DFT results

When a surface Ru atom (bonded to H and 9 Ru, and to P of the adsorbate; 1.1 Å below the adsorbate-free surface's top heavy atom) beside reacted PH3 (split into PH2 (on Ru) and H (on Ru)) on Ru(0001), with a quarter layer of O in hcp hollows (2×2) (coverage 0.99 per nm²) is calculated with RPBE ΔSCF on r2SCAN+rVV10 geometries (remark: its lab check passed, but had no case like this; other products may be lower), the Fermi-referenced Ru 3d5/2 XPS binding energy calibrated to a single measured peak is 279.69 eV and the ΔEB(Ru 3d5/2) relative to the substrate line is -0.30 eV.
When a surface Ru atom (bonded to 6 Al and 4 Ru, and to Al of the adsorbate; level with the adsorbate-free surface's top heavy atom) beside intact adsorbed AlMe2(OiPr) on clean RuAl(110) surface (coverage = 1.00/nm2) is calculated with PBEsol ΔSCF on r2SCAN+rVV10 geometries (remark: its lab check passed, but had no case like this; its calibration, in a metal, may not carry over; at best metastable, as a reacted form is lower), the Fermi-referenced Ru 3d5/2 XPS binding energy calibrated to a single measured peak is 278.54 eV.
We ran r2SCAN ΔSCF on r2SCAN+rVV10 geometries on a Ru atom (bonded to 8 C) of gaseous dicarbonyl(cyclopentadienyl)(ethyl)ruthenium (RuCpEt(CO)2) (molecule in vacuo) (remark: its lab check passed, but lacked some of these elements; its calibration, in a metal, may not carry over; less sure for a transition metal in a compound) and found that its Ru 3d5/2 CEBE (vs. vacuum, calibrated to one measured line) is 287.28 eV.
We ran r2SCAN ΔSCF on r2SCAN+rVV10 geometries on a Ru atom (in C8H10O2Ru; bonded to 6 C, and to Ti of the surface) of the adsorbed product of the step Ru(dmbd)(CO)3 → Ru(dmbd)(CO)2* + CO* (dmbd = 2,3-dimethylbutadiene) on bare TiN(100) (coverage 0.86 per nm²) (remark: its lab check passed, but had no case like this; its calibration, in a metal, may not carry over; the product may have lower forms; less sure for a transition metal in a compound) and found that its Fermi-referenced Ru 3d5/2 XPS binding energy calibrated to a single measured peak is 280.58 eV.
When a Ru atom (bonded to 10 C) of gaseous (2,4-dimethylpentadienyl)(ethylcyclopentadienyl)ruthenium (Ru(EtCp)(dmpd)) (molecule in vacuo) is calculated with r2SCAN ΔSCF on r2SCAN+rVV10 geometries (remark: its lab check passed, but lacked some of these elements; its calibration, in a metal, may not carry over; less sure for a transition metal in a compound), the Ru 3d5/2 CEBE (vs. vacuum, calibrated to one measured line) is 285.61 eV.